Calculated properties

r²SCAN+rVV10 gives a free-standing (100) film of 6 cation layers cut from monoclinic (P21/c) ZrO2 (with 2 × (O replaced by NH) on each face per 28 Å² cell) (remark: not checked against measurements; sensitive to the arrangement of H; the k-mesh can miss a band edge) an electron affinity (from the bulk band edge, mean of both faces) of 2.01 eV.

HSE06 on r²SCAN+rVV10 geometries predicts that an isolated slab with 8 metal-atom layers built from bulk ferroelectric Pca21 HfO2 in the (101) orientation (c as polar axis, positive polar surface functionalized with OH⁻ and negative one with H⁺, areal density 2 per 36 Å² each) (remark: not checked against measurements; sensitive to the arrangement of H; the k-mesh can miss a band edge) has an electron affinity (from the bulk band edge, polarization's positive face) of -0.07 eV and an electron affinity (from the bulk band edge, polarization's negative face) of -0.07 eV.

r²SCAN+rVV10 predicts that a free-standing (001) film of 6 cation layers cut from monoclinic (P21/c) Hf0.5Zr0.5O2 (Hf and Zr in alternate planes, with 2 HCl taken up on each face per 27 Å² cell) (remark: not checked against measurements; sensitive to the arrangement of H; the k-mesh can miss a band edge) has an electron affinity (from the bulk band edge, face with the higher vacuum level) of 4.73 eV and an electron affinity (from the bulk band edge, face with the lower vacuum level) of 4.56 eV.